First-principles data

| compound | symmetry | method | result |
|---|---|---|---|
| rhombohedral F$_{6}$HgIr | R$\bar{3}$ | PBEsol | C$_{13}$ 25.77 GPa; C$_{33}$ 49.13 GPa; C$_{44}$ 14.73 GPa; largest local spin magnetic moment μ$_{spin}$ 0.551 μ_B; Hill-averaged Poisson ratio 0.364; polycrystalline longitudinal sound velocity 2.288 km/s |
| Hf2FePdP2 | P-4m2 | r2SCAN | C$_{13}$ 131.7 GPa; C$_{33}$ 207.7 GPa; C$_{44}$ 74.16 GPa; Hill-averaged Poisson ratio 0.325; polycrystalline longitudinal sound velocity 5.088 km/s; transverse elastic wave velocity in the polycrystal 2.590 km/s |
| rhombohedral CsF$_{3}$Ge | R3c | PBEsol | C$_{13}$ 5.58 GPa; C$_{33}$ 35.19 GPa; C$_{44}$ 4.15 GPa; Hill-averaged Poisson ratio 0.337; polycrystalline longitudinal sound velocity 2.133 km/s; transverse elastic wave velocity in the polycrystal 1.059 km/s |
| Co4Ni5In | P4/mmm | r2SCAN | C$_{13}$ 163.7 GPa; C$_{33}$ 218.4 GPa; C$_{44}$ 113.3 GPa; largest local spin magnetic moment μ$_{spin}$ 2.068 μ_B; Hill-averaged Poisson ratio 0.323; polycrystalline longitudinal sound velocity 5.579 km/s |